Hf6CN5 (C2/m), (100) surface, 20.3 Å film by AM05 => density of states within about 0.2 eV of the Fermi level 0.255 states/eV per atom
V2FeCoPd6Ni6 (I-42m) by GGA-PBEsol => density of states within about 0.4 eV of the Fermi level 1.163 states/eV per atom, spin polarisation near the Fermi level -37.27 %, largest spin moment on one atom 3.069 μB, energy of mixing from VFePd3Ni3 and VCoPd3Ni3 in the P-4m2 structure 2.368 meV/atom